DFT results

When CH2C(O)O(ads) → CH2(ads) + CO2(ads) on Ru(0001) is calculated with rev-vdW-DF2, the d_TS(C–C) of the breaking bond is 1.89 Å, the magnitude of the imaginary vibrational wavenumber at the saddle point, slab kept rigid is 411 cm⁻¹, the net Bader charge on the adsorbate in the activated complex is -0.88 e and the ZPVE correction to the forward barrier height is -0.14 eV.
We ran rev-vdW-DF2 on ring opening of adsorbed cyclo[C(CHC)CHCHCHCH] to CHCHCHCHCCHC* on Rh(111) and found that its d_TS(C–C) of the breaking bond is 1.96 Å, its magnitude of the imaginary vibrational wavenumber at the saddle point, slab kept rigid is 562 cm⁻¹, its net Bader charge on the adsorbate in the activated complex is -0.59 e and its ZPVE correction to the forward barrier height is -0.08 eV.